## surface reaction CCHCCHCC_ads → CCHCC_ads + CHC_ads over Ru(10-15)
rev-vdW-DF2 results
remark: not checked against measurements
reaction energy (each species adsorbed separately): -0.54 eV

## SiH3SiH2* → SiH3* + SiH2* on Si-terminated C54-TiSi2(111)
rev-vdW-DF2 results
remark: not checked against measurements
reaction energy (each species adsorbed separately): -0.20 eV

## the reaction HCOOH* → HCOO* + H* on Mo(110) precovered with 1.7 PhEt per nm², 1.75 nm² cell, PhEt: ethylbenzene
RPBE//rev-vdW-DF2 results
remark: not checked against measurements; the search may have missed a lower arrangement of the layer
reaction energy (each species adsorbed separately): -1.17 eV

## SiI3OC(CH3)(CHC(CH3)(O))(a) → SiI2OC(CH3)(CHC(CH3)(O))(a) + I(a) on CoSi2 (111) with Si termination
r2SCAN+rVV10//rev-vdW-DF2 results
remark: not checked against measurements; a lower, chelated state may have been missed
reaction energy (each species adsorbed separately): -1.86 eV